Simulation summary

Compound, Symmetry, Functional, Volume [Å³/atom]
tetragonal Zr2MnCu, No. 123, DFT-r2SCAN, 17